Computed values

Within optB86b-vdW, AsPTe3 in C2/m is found to have an atomic volume of 27 Å3/atom.